Within r²SCAN+rVV10, ZnSr2SbAs in Cmc21 is found to have a theoretical bandgap of 0.42 eV. Rb2SrCeO4 in P2/m was studied in DFT-HSE06, where its theoretical bandgap equals 4.06 eV. Fe3K4F12 in C2/m was studied in DFT-HSE06, where its theoretical bandgap equals 2.15 eV. TcAgLiCl6 in P-31c was studied in DFT-HSE06, where its theoretical bandgap equals 2.58 eV. Within DFT-HSE06, CuLa4Te3 in Cmmm is found to have a theoretical bandgap of 0.00 eV. Np3BiRb4S8 in R-3m was studied in DFT-HSE06, where its theoretical bandgap equals 1.61 eV. Mn2AgLiCl6 in R3 was studied in DFT-HSE06, where its theoretical bandgap equals 4.86 eV. Within DFT-r2SCAN, RaGdCuO2(BO3) in P4bm is found to have a theoretical bandgap of 0.53 eV.